{"compound": "CoZrSi4", "space_group": "No. 38", "method": "DFT (LDA)", "density of electronic states g(E) within roughly 0.2 eV on either side of the Fermi level [states/eV per atom]": 0.544}